{"compound": "CsPdSe", "space_group": "P2_1/c", "method": "HSE06", "theoretical minimum direct energy gap [eV]": 1.02, "theoretical energy gap including spin-orbit interaction [eV]": 0.82}
{"compound": "Tb2MnSe4", "space_group": "Pnma", "method": "r2SCAN", "V/N [A^3/atom]": 28.0}
{"compound": "RbSc4Zr3N8", "space_group": "P6_3/mmc", "method": "r2SCAN", "ΔHf [eV per atom]": -1.90}
{"compound": "CrMn7Si2B3", "space_group": "Pmmn", "method": "r2SCAN", "shear modulus G [GPa]": 117, "Young's modulus of elasticity [GPa]": 283}
{"compound": "ZnGa2SiAs4", "space_group": "P-42m", "system": "(110) surface", "method": "r2SCAN+rVV10", "surface energy σ [J m-2]": 0.86}
{"compound": "ordered TaPtIn0.75Ga0.25", "space_group": "P-43m", "method": "evGW0 from r2SCAN", "minimum direct band gap (evGW0) [eV]": 1.45}
{"compound": "NaSr5GeSe5", "space_group": "Pm", "method": "HSE06", "theoretical bandgap energy [eV]": 2.05}
{"compound": "ZrSnSe (001) surface", "space_group": "P4/nmm", "method": "r2SCAN", "surface energy σ [J m-2]": 0.60}